Computed values

| Crystal | Symmetry | Case | Method | Remark | Result |
|---|---|---|---|---|---|
| Cd2ZnS3 | Cm | neutral Zn vacancy (site 2 of 2), 36-atom cell | DFT-r2SCAN | - | average displacement of first-nearest-neighbor atoms away from the defect site 0.083 Å; displacement d_max of the most displaced host atom 0.171 Å |
| Cs2MoF5 | #123 | neutral point defect V_F (6-fold site), supercell size: 32 atoms | DFT-r2SCAN | doubtful | average displacement of first-nearest-neighbor atoms away from the defect site -0.956 Å; displacement d_max of the most displaced host atom 1.054 Å |
| BaSr2Ca4 | #156 | neutral point defect V_Ba, supercell size: 28 atoms | DFT-r2SCAN | doubtful: the cell, or its vacuum, may be too small for this result | average displacement of first-nearest-neighbor atoms away from the defect site -0.008 Å |
| CaMg6Zn6 | P6/mmm | neutral Ca-on-Zn antisite, 39-atom cell | DFT-r2SCAN | - | average displacement of first-nearest-neighbor atoms away from the defect site 0.162 Å; displacement d_max of the most displaced host atom 0.237 Å |
| La5PdCu2 | #69 | neutral point defect La_Cu, supercell size: 32 atoms | DFT-r2SCAN | doubtful: the result may have an error that comes from the set-up or the analysis | average displacement of first-nearest-neighbor atoms away from the defect site 0.300 Å |
| Mg2Cu | Fddd | neutral Cu-on-Mg antisite (site 2 of 2), 36-atom cell | DFT-r2SCAN | - | average displacement of first-nearest-neighbor atoms away from the defect site -0.053 Å; displacement d_max of the most displaced host atom 0.206 Å |
| Fe5Co4Ni | #83 | neutral point defect Ni_Co, supercell size: 30 atoms | DFT-PBEsol | - | average displacement of first-nearest-neighbor atoms away from the defect site 0.022 Å; displacement d_max of the most displaced host atom 0.094 Å |
| Sn2Ge2Si3 | #1 | neutral point defect V_Si (site 6 of 6), supercell size: 28 atoms | DFT-PBEsol | - | average displacement of first-nearest-neighbor atoms away from the defect site -0.443 Å; displacement d_max of the most displaced host atom 0.616 Å |